{"compound": "orthorhombic CdMgSe2", "space_group": "Pna2_1", "method": "the study of doping limits (r2SCAN, against HSE06's band edges)", "lowest Fermi level attainable by p-type doping, referenced to the VBM [eV]": 0.07, "n-type doping limit below the CBM [eV]": -0.49}